We ran r2SCAN meta-GGA on V_Al^{0} in AlPt2CaSi (P4/nmm) (Al-rich conditions) and found that its defect formation energy is 2.28 eV.
We ran r2SCAN+rVV10, calibrated on permingeatite (Cu3SbSe4) (element: Sb) and found that its isomer shift of ¹²¹Sb is -2.46 mm/s.